formula, symmetry, case, theory, remark, result
InGaZnO₄ quenched into the amorphous state at 270 K ps⁻¹, -, "In atom (bonded to 6 O at 2.08 to 2.36 Å), pristine, quenched model 7", HSE06 on r²SCAN geometries, "such values missed their lab check, which had only other elements; a learned potential made the glass; the sign means little, as η is near 1", nuclear quadrupole interaction constant C_Q(¹¹⁵In) 194 MHz
fluorite CeO2, -, Ge on Ce's site, DD-RSH-CAM, this charge state isn't settled, Ge–O nearest-neighbour bond length for charge 0 1.80 Å; off-centre displacement of the Ge atom at charge 0 0.00 Å; Ge–O nearest-neighbour bond length for charge -2 2.14 Å; off-centre displacement of the Ge atom at charge -2 0.44 Å
a free-standing (011) film of 8 cation layers cut from polar orthorhombic (Pca21) Hf0.5Zr0.5O2, -, "polar axis c, Hf and Zr in alternate planes, with 3 HCl taken up on each face per 37 Å² cell", r²SCAN+rVV10, not checked against measurements; it may have no barrier to the lower form; only metastable, "layer-resolved ECoN, cation layer 1 from the positive (P+) polar surface 6.0; layer-resolved ECoN, cation layer 2 from the positive (P+) polar surface 6.9; layer-resolved ECoN, cation layer 3 from the positive (P+) polar surface 6.4; layer-resolved ECoN, cation layer 4 from the positive (P+) polar surface 6.5; layer-resolved ECoN, cation layer 5 from the positive (P+) polar surface 6.4; layer-resolved ECoN, cation layer 6 from the positive (P+) polar surface 6.5"
free pair of neutral sulfur and gallium atoms, -, "lowest-energy state found, with respect to the isolated atoms", scalar-relativistic PBE0, not checked against measurements, interaction energy at a separation of 0.5 Å 970.7 eV; interaction energy at a separation of 0.6 Å 539.4 eV; interaction energy at a separation of 0.7 Å 301.8 eV; interaction energy at a separation of 0.8 Å 178.1 eV; interaction energy at a separation of 0.9 Å 110.6 eV; interaction energy at a separation of 1 Å 70.87 eV
α-cristobalite SiO2(101) with 4.9 single silanols per nm², -, "band of the O-H stretch of OH bonded to Hf (the highest in wavenumber of 3 such; one mode per cell) at the reacting site before the step Hf-O-H* + ZrCl4 → Hf-O-ZrCl3* + HCl (earlier: HfCl4 binds at O-H and loses Cl as HCl, then H2O replaces the grafted group's Cl with OH, releasing HCl (three times)), 1.6 nm² cell", rev-vdW-DF2, such values missed their lab check in r2SCAN+rVV10, wave number (harmonic) 3804 1/cm
sinoite (N₂OSi₂), -, "Si monovacancy (VSi), spin-polarized, total moment 0 μB at charge state -2 and 1 μB at charge state -3, not the lowest-energy structure but a metastable one at charge state -2", HISS, this method missed its lab check, (2-/3-) defect level above the top of the valence band 3.98 eV; (2-/3-) defect level below the bottom of the conduction band 3.45 eV
wurtzite GaN with La on 16.7% of the cation sites, -, "(0001) film at +3% biaxial strain, one quasi-random Ga40La8N48 cell, lowest unconstrained path found for polarization reversal in 48 formula units", r²SCAN+rVV10, not checked against measurements, polarization switching barrier 60.0 meV per formula unit
Al(PH₃) + Cl⁺ + 2e⁻ channel in the electron ionization of gas-phase AlCl(PH₃), -, -, CCSD(T)//ωB97X-D3(BJ), not checked against measurements, thermochemical onset at 0 K 17.88 eV
cyclo[CH(SiI₃)CHCHCHCH]* → cyclo[CH(SiI₂)CHCHCHCH]* + I* on Ni-terminated δ-Ni₂Si(100) (axes b < a < c), -, -, RPBE//rev-vdW-DF2, not checked against measurements, reaction energy at infinite separation of the adsorbed species -2.12 eV
"aqueous conversion of [Co(HO2)2(H2O)3] (trigonal bipyramidal, quartet, ligand bound by 2 O, protonated at O ×2) to [Co(HO2)2(H2O)4] (octahedral, quartet, ligand bound by 2 O, protonated at O ×2)", -, "balanced by liquid water; ligand, in any protonation state: peroxide", r²SCAN-D4/SMD//B3LYP-D4 with no outer waters, not checked against measurements, standard Gibbs energy difference (products − reactants) at 25 °C 14.9 kJ/mol
unsupported 4-cation-layer ZrO₂ (011) slab cleaved from the monoclinic P21/c phase, -, nothing adsorbed on either face, LDA on r²SCAN+rVV10 geometries, not checked against measurements, γ_surf (mean of both faces) 1.62 J/m2; excess energy over the monoclinic bulk crystal (space group P21/c) 960.0 meV per cation; magnitude of the vacuum potential step across the slab 0.00 eV
free pair of neutral carbon and lead atoms, -, "lowest-energy state found, with respect to the isolated atoms", scalar-relativistic ωB97M-V, not checked against measurements, interaction energy at a separation of 0.2 Å 7786.1 eV; interaction energy at a separation of 0.25 Å 4850.6 eV; interaction energy at a separation of 0.3 Å 3181.0 eV; interaction energy at a separation of 0.35 Å 2154.0 eV; interaction energy at a separation of 0.4 Å 1511.8 eV; interaction energy at a separation of 0.45 Å 1094.5 eV
Dy2O3, Ia-3, "interstitial Li, with the pure elements as reservoirs", r²SCAN with HSE06 band edges, a lower state may be missing; the guest's 4f shell is frozen; not checked against measurements, energy of defect formation with the Fermi level at the gap centre -0.97 eV; favored charge state for the Fermi level at the gap center 1 e
NTa, "P-6m2, no. 187", "interstitial C (Cᵢ), most stable site, C takes a site of N and pushes that atom out, C next to 1 N, host N displaced off the lattice sites", r2SCAN meta-GGA, -, d_min(C-N) 1.28 Å; off-centre distance of carbon from the closest ideal nitrogen site (vacated) 0.61 Å
"amorphous multicomponent oxide with In, Ga and Zn cations in a mole ratio of 4:2:3", -, "O atom (bonded to 1 Ga and 3 Zn at 1.94 to 2.11 Å), pristine, quenched model 4", HSE06 on r²SCAN geometries, such values missed their lab check; a learned potential made the glass, ¹⁷O C_Q 3.23 MHz
Si₃Ti₅(10-11) surface, "P6₃/mcm, no. 193", outer planes as cut: Ti/Si/Ti2/Si at depths of 0.0/0.1/0.7/1.2 Å, r²SCAN+rVV10//rev-vdW-DF2, not checked against measurements, γ_surf (at mid-range chemical potentials) 2.57 J/m2
an isolated pair of neutral He and Sb atoms, -, "lowest electronic state found, positive if the Sb end is positive", scalar-relativistic r²SCAN, -, dipole moment at a separation of 0.35 Å -0.31 D; dipole moment at a separation of 0.4 Å -0.37 D; dipole moment at a separation of 0.45 Å -0.49 D; dipole moment at a separation of 0.5 Å -0.70 D; dipole moment at a separation of 0.6 Å -1.32 D; dipole moment at a separation of 0.7 Å -1.80 D
gas-phase dissociation butyrolactone → C4H5O2 (SMILES O=C1[CH]CCO1) + H, -, parent molecule: γ-butyrolactone, B2GP-PLYP-D3(BJ)//ωB97X-D3(BJ), not checked against measurements, "bond strength (BDE, 0 K) 3.95 eV"
Co, P63/mmc, "N migration by the interstitial mechanism, ferromagnetic, at the highest saddle for diffusion in three dimensions, N next to 4 Co", RPBE, -, d_min(N-Co) 1.73 Å; separation of the nitrogen atom from the closest ideal N-neighboring cobalt lattice site 1.41 Å; N jump distance 1.51 Å
bare Ru(0001) slab, -, "surface Ru atom (bonded to 9 Ru, and to Mo of the adsorbate; 0.1 Å below the adsorbate-free surface's top heavy atom) beside intact adsorbed MoCl5, adsorbate coverage of 0.99 per nm²", r²SCAN ΔSCF on r²SCAN+rVV10 geometries, "its lab check passed, but had no case like this", "Ru 3d5/2 BE (vs. E_F, one-point calibration to experiment) 279.72 eV; Ru 3d5/2 BE shift from the substrate signal -0.27 eV; Ru 3d5/2 core-level shift excluding final-state screening, relative to the same line of the substrate -0.26 eV; core-hole screening contribution to the Ru 3d5/2 BE shift relative to the substrate signal -0.01 eV"
"amorphous multicomponent oxide with In, Ga and Zn cations in a mole ratio of 3:1:2", -, "Zn atom (neighbours O at 1.92, 1.98 and 2.03 Å; H at 1.71 Å; nearest metal In at 2.88 Å; 1.71 Å from the defect) at an O vacancy holding one H (charge +1; as H on metal; the missing O was bonded to 2 In, 1 Ga and 1 Zn; nearest metals Zn at 2.0 Å, In at 2.1 Å, Ga at 2.3 Å, In at 2.5 Å and Zn at 3.2 Å)", HSE06 ΔSCF on r²SCAN geometries, "not checked against measurements; a learned potential made the glass; without the cell's charged background, about 0.2 eV higher per unit of positive charge", ΔE_B(Zn 2p) with respect to the pristine-film Zn average 0.54 eV
gas-phase dissociative ionization e⁻ + HfCl3(dmp) → HfCl3 + dmp⁺ (rearranged) + 2 e⁻, -, dmp: 3-dimethylaminopropyl, r²SCAN-D4//ωB97X-D3(BJ), not checked against measurements, thermochemical onset at 0 K 9.01 eV
gas-phase dissociation SiCl3(NEt2) → SiCl3 + NEt2, -, -, r²SCAN-D4//ωB97X-D3(BJ), not checked against measurements, "bond strength (BDE, 0 K) 3.76 eV"
"H₂O₂-mediated cleavage of the Ti–N bond in aqueous solution (O–O bond preserved, oxidised titanium nitride surface modelled as a Ti(OH)₃-NHTi(OH)₃ cluster)", -, "3 additional explicit waters, etchant concentration 1 mol/L, via initial coordination of the entering group to the metal", PBE0-D3(BJ)/SMD//B3LYP-D4, "this method missed its lab check; the metal has fewer neighbors than in many solids, so may react far more easily than its film; the metal may hold too few waters; ωB97M-V's barriers on metals are below measured ones; forms with a further bridge, which can be much lower, were left out", ΔG‡ at 25 °C (maximum rise in G from the reactants or any prior minimum) 35.9 kJ/mol; log10 of the Eyring rate constant per bond (s⁻¹) at 25 °C and 1 M etchant 6.5
surface reaction MoO₂(NH₂)Cl₂(ads) → MoO₂(NH₂)Cl(ads) + Cl(ads) on the Mo/N-terminated (001) plane of β-Mo₂N, -, -, rev-vdW-DF2, this method missed its lab check, energy barrier for the surface reaction from the adsorbed initial state 0.09 eV
single W adatom on clean GaAs(110), -, surface reaction allowed, HSE06+D3(BJ)//r²SCAN+rVV10, "the same calculation in r2SCAN+rVV10 missed its lab check; it reacts with the surface, and a lower structure may well be missing; the program warned about an electronic state", E_bind vs. free atom (> 0 if bound) 3.97 eV
[Co(C₂H₈N₂)(OH)(H₂O)₂]⁺ dissolved in water, -, "trigonal bipyramidal, quartet, ligand bound by 2 amine N; ligand, in any protonation state: ethylenediamine", B3LYP-D4/C-PCM with no outer waters, -, shortest bond length from Co to the ligand's amine N 2.110 Å; longest bond length from Co to the ligand's amine N 2.138 Å; Co–O distance to the hydroxido ligand 1.926 Å; shortest Co–OH2 bond length 2.089 Å; maximum Co–O(water) bond length 2.292 Å
gas-phase reaction GaEt3(PMe3) → GaEt3 + PMe3, -, -, ωB97M(2)//PBE0-D3(BJ), this method missed its lab check, ΔH_diss(298 K) of the bond 79.5 kJ/mol
MoOBr + Br⁺ + 2e⁻ channel in the electron ionization of gas-phase MoOBr₂, -, -, CCSD(T)//ωB97X-D3(BJ), not checked against measurements; some of this molecule's thresholds have a large triples correction, thermochemical onset at 0 K 15.43 eV
wurtzite GaN with 41.7% La on the cation sublattice, -, "zero stress, one Ga₂₈La₂₀N₄₈ special quasirandom structure (SQS)", HSE06 hybrid DFT, the same calculation in r2SCAN+rVV10 missed its lab check, optical dielectric constant normal to the c-axis 6.22; high-frequency dielectric constant parallel to the c axis 6.21
the gas-phase dissociative ionization e⁻ + Sn(OEt) → Sn + OEt⁺ (rearranged) + 2 e⁻, -, -, CCSD(T)//ωB97X-D3(BJ), not checked against measurements; an atom's spin-orbit lowering may be too small, thermochemical onset at 0 K 9.50 eV
4H-SiC, P63mc, "P migration by the interstitial mechanism, path: the lowest for long-range travel within one plane, charge +3", DFT (PBEsol), not checked against measurements, activation barrier for hopping 1.00 eV